* a shorted capacitor of wurtzite Al0.67Sc0.33N (0001) between Pt(111) electrodes, 8 cation planes thick, ordered alloy with zigzag chains of the rarer cation, fcc Pt strained to fit the film, abrupt single-domain model, polarized from bottom to top, with one added H atom in the layer of cation plane 4 from the bottom, one per 55 Å², neutral cell: r2SCAN+rVV10 (remark: not checked against measurements) distance from the added H to the nearest Sc (after relaxation) 2.18 Å, distance from the added H to the nearest N (after relaxation) 1.03 Å, distance from the added H to the nearest Al (after relaxation) 2.10 Å